Calculated properties

hydroxylated monoclinic HfO2(001), with 7.6 bridging OH per nm², then modified (OH replaced by Cl: 0.9 per nm²), recoil ejection of Cl from the surface, PKA: outermost Cl with 2 Cl–Hf bonds to the surface, E$_{PKA}$ = 6.525 eV, direction: outward normal, cell: 1.06 nm², temperature: 0 K, one trajectory / r2SCAN molecular dynamics / instantaneous restoring force experienced by Cl at time 8.8 fs: 1.73 eV/Å / instantaneous restoring force experienced by Cl at time 17.8 fs: 1.80 eV/Å / instantaneous restoring force experienced by Cl at time 28.3 fs: 1.43 eV/Å / instantaneous restoring force experienced by Cl at time 38.8 fs: 1.10 eV/Å / instantaneous restoring force experienced by Cl at time 50.8 fs: 0.82 eV/Å / instantaneous restoring force experienced by Cl at time 62.8 fs: 0.59 eV/Å